LDA gives monoclinic Ti-Al compound TiAl<sub>5</sub> (space group C2/m, no. 12) a near-Fermi-level density of states (DOS, window half-width ≈ 0.2 eV) of 0.703 states/eV per atom.
PBEsol+U predicts that a neutral O vacancy (2-fold site) in RbFeS2O8 (space group P-3) (36-atom cell) (remark: not the ground state) has a total magnetic moment per cell of 15 μB and a largest local spin magnetic moment μ<sub>spin</sub> of 4.279 μB.
r²SCAN gives the (110) surface of TaNbW2 (space group P4/mmm) (6.8 Å film) a near-Fermi-level density of states (DOS, window half-width ≈ 0.2 eV) of 0.914 states/eV per atom.
LDA gives Y6BiSe5 (space group C2/m) a near-Fermi-level density of states (DOS, window half-width ≈ 0.4 eV) of 0.468 states/eV per atom.
PET-MAD-S 1.6 (machine-learned potential) gives C on the N site in triclinic K<sub>2</sub>N<sub>2</sub>F (space group P-1, no. 2) (site fraction 1/14) a substitution energy E<sub>sub</sub> of -0.47 eV.
rVV10 predicts that a free-standing 2D crystal of monoclinic cadmium mercury telluride CdHgTe<sub>2</sub> (space group P2<sub>1</sub>/c, no. 14) (N = 2 layers) has an average nearest-neighbor distance of 2.763 Å, a vertical height h between the lowest and highest atoms of 10.66 Å and a mean layer spacing of 6.659 Å.
r²SCAN predicts that Zr3NiAuCuAl3 (space group P3) has a near-Fermi-level density of states (DOS, window half-width ≈ 0.4 eV) of 0.460 states/eV per atom.
HSE06 gives the rock salt NpN(001) surface (slab thickness = 4.8 Å) a computed band gap E<sub>g</sub> of 0.00 eV. Measurements on bulk NpN (NaCl type, Fm-3m) find a band gap of 0 eV (metallic, no gap).